Simulation summary

[PBE] antiperovskite Ti3InN: density = 6.11 g/cm³, cohesive energy = 5.55 eV/atom, states at Fermi level = 0.98 per eV per atom [experiment: density 6.15 g/cm³ (cubic, X-ray density)]
[r2SCAN] SmZn3N3 (P3m1): density = 6.49 g/cm³, energy above competing phases = 61 meV/atom